1. intermetallic TaRu3 (111) surface in Pm-3m, 4.5 Å thin film: DFT-PBEsol work function 4.83 eV
2. PdNb2S3Se3, atomically thin sheet: DFT-PBEsol (remark: doubtful) work function 5.42 eV
3. TiWSi4 (titanium tungsten silicide) in Amm2, (010) surface, 5.0 Å thin film: DFT-r2SCAN work function 4.76 eV
4. intermetallic HfNi, (001)-oriented film, approx. thickness 8 Å, Ti instead of the outermost Hf: optB88-vdW work function 4.27 eV